Q: What does HSE06 on r2SCAN geometries give for a Ga atom (neighbours O at 1.81, 1.83 and 1.89 Å; H at 1.65 Å; nearest metal Zn at 3.04 Å; 1.65 Å from the defect) at an O vacancy holding one H (charge +1; as H on metal; the missing O was bonded to 2 In and 1 Ga; nearest metals Ga at 1.9 Å, In at 2.0 Å, In at 2.4 Å, Ga at 3.3 Å and Zn at 3.4 Å) in amorphous InGaZnO4 (cooled at 3 K/ps) (remark: such values missed their lab check; a learned potential made the glass)?
A: The C_Q (e²qQ/h) of ⁷¹Ga is -14.1 MHz and the EFG tensor asymmetry is 0.53.

Task: estimate the r2SCAN-D4//PBE0-D3(BJ) result for the gas-phase reaction CH2CHI → CH2CH + I.
Answer: ΔH_298K of reaction 252.3 kJ mol⁻¹

Task: estimate the r2SCAN-D4//ωB97X-D3(BJ) (ωB97X-V for some structures) result for the reactant complex of the gas-phase oxidative addition MoCp(CO)(NO) + HCl → MoHCpCl(CO)(NO) (singlet) (remark: not checked against measurements).
Answer: H(298 K) − ΣH(free reactants, 298 K) -74.2 kJ mol⁻¹

Task: estimate the optB88-vdW//rev-vdW-DF2 result for the reaction Rh(C2H5)(CO)2* + H* → Rh(CO)2* + C2H6* on Rh(111) (remark: this method puts whole depositions too far uphill).
Answer: reaction energy for separately adsorbed reactants and products 0.02 eV

Task: estimate the r2SCAN with HSE06 band edges result for La on Hf's site in HfO2 (Pca21) (with the pure elements as reservoirs) (remark: not checked against measurements).
Answer: E_form (E_F at midgap) 1.81 eV and favoured charge state with the Fermi energy at the middle of the band gap -1 e

Q: What does optB88-vdW//rev-vdW-DF2 give for the reaction Ru(EtCp)2(g) + 37/3 O3(g) → Ru(s) + 14 CO2(g) + 9 H2O(g) (remark: this method missed its lab check, putting depositions too far uphill)?
A: The reaction energy without zero-point or thermal corrections is -92.97 eV, the Gibbs reaction energy at 200 °C, all gases at 1 bar each is -98.96 eV, the Gibbs reaction energy at 300 °C, all gases at 1 bar each is -100.32 eV and the Gibbs reaction energy at 400 °C, all gases at 1 bar each is -101.65 eV.

Q: What does HSE06 give for B incorporated on the O sublattice (BO) in hafnium(IV) silicate (HfSiO4) (I41/amd) (with the pure elements as reservoirs) (remark: not checked against measurements)?
A: The formation energy E_f of the defect with charge -2 for a Fermi level at the top of the valence band is 19.94 eV and the formation energy E_f of the defect with charge -3 for a Fermi level at the top of the valence band is 25.68 eV.

Q: What does DD-r2SCAN give for B incorporated on the Si sublattice (BSi) in α-quartz silicon(IV) oxide (P3221) (net spin 2 μB at charge +1 and 1 μB at charge 0, in a metastable form at charge 0) (remark: the same atoms are lower as another defect; such barriers missed their lab check, and real ones can be far lower)?
A: The classical activation energy for hole capture at charge 0, from the CC diagram is 0.02 eV and the Marcus-theory energy barrier to hole capture, initial charge 0 is 0.00 eV.

Q: What does HSE06 (partly with r2SCAN force constants) + T-matrix and Boltzmann transport give for interstitial Cr (Cr_i) in elemental silicon (Si) (charge +1, 5 unpaired electrons, no free-carrier scattering, 1e20 defects/cm³) (remark: the same calculation in r2SCAN missed its lab check on dopants that give free carriers; leaves out scattering by the defect's spin or reorientation)?
A: The lattice thermal conductivity κ_L at 200 K is 139 W/m·K, the lattice thermal conductivity κ_L at 400 K is 70.6 W/m·K and the lattice thermal conductivity κ_L at 600 K is 48.8 W/m·K.

Q: What does r2SCAN with HSE06 band edges give for interstitial W (W_i) in gallium mononitride (GaN) (with the pure elements as reservoirs) (remark: a lower state may be missing; not checked against measurements)?
A: The E_form (E_F at midgap) is 8.37 eV and the favoured charge state with the Fermi energy at the middle of the band gap is 2 e.

Q: What does ωB97M-V/C-PCM//B3LYP-D4 give for H3PO4-induced Si–N scission of Si(OSiH3)(NH2)2-NHSiH3 (SiON cluster model) in water (3 further explicit waters, etchant at 1 mol/L, associative path) (remark: this method missed its lab check)?
A: The free energy of the pre-reaction complex with respect to the isolated reactants at 25 °C is 13.7 kJ mol⁻¹, the Gibbs free energy of the first transition state (Si-O bond formation) relative to the separated reactants at 25 °C is 18.8 kJ mol⁻¹, the G(first intermediate, adduct) − G(separated reactants) at 25 °C is -19.9 kJ mol⁻¹, the ΔG of TS2 vs. separated reactants (H transfer, 25 °C) is -9.8 kJ mol⁻¹, the G(INT2, adduct) − G(separated reactants) at 25 °C is -45.7 kJ mol⁻¹ and the ΔG(isolated reactants → TS3) at 25 °C with the Si-O bond forming in TS3 is -26.3 kJ mol⁻¹.

Q: What does r2SCAN on r2SCAN+rVV10 geometries give for a surface O atom (bonded to H and 2 Al; donating an H bond to O; 2.6 Å below the adsorbate-free surface's top heavy atom) beside intact adsorbed ZrCl4 on amorphous Al2O3 with 7.2 OH per nm² (coverage 0.90 per nm²) (remark: one small patch, and a learned potential made the glass; the surface is metastable, as it has a lower form; a bond of the surface opens)?
A: The O Bader charge (ground state) is -1.54 e and the Bader charge of O with the core hole (hole charge included) is -0.91 e.

Q: What does rev-vdW-DF2 give for the transfer of an acetylacetonate ligand from Ir(acac)(CO)* to the Ir(211) surface, leaving Ir(CO)* (acac: acetylacetonate) (remark: this method puts whole depositions too far uphill)?
A: The reaction energy for separately adsorbed reactants and products is -0.47 eV.

Q: What does BEEF-vdW on rescaled rev-vdW-DF2 geometries give for Ge substituting for one Mo atom 2.3 Å beneath the stepped Mo(321) surface (remark: the same calculation in rev-vdW-DF2 missed its lab check on pure metals)?
A: The E_sub (Ge replacing Mo, solid Ge and Mo as references) is 0.25 eV and the energy change on moving the impurity to this site from an equivalent site 4.0 Å below the surface is 0.09 eV.

Task: estimate the LAK on r2SCAN geometries result for a Zn atom (bonded to 4 O; 2.68 Å from the defect) at an O vacancy holding one H (charge +1; as H on metal; the missing O was bonded to 1 In and 3 Zn; nearest metals Zn at 1.7 Å, In at 2.1 Å, Zn at 2.2 Å, Zn at 2.5 Å and Zn at 3.1 Å) in amorphous In-Zn oxide (In:Zn = 1:3) (remark: such values missed their lab check; a learned potential made the glass).
Answer: ⁶⁷Zn quadrupolar coupling constant C_Q 15.1 MHz

Q: What does B3LYP-D4/C-PCM with no outer waters give for aqueous-phase [PbF2(OH)]− (trigonal pyramidal, singlet)?
A: The largest harmonic vibrational wave number ν̃ is 3781 cm⁻¹.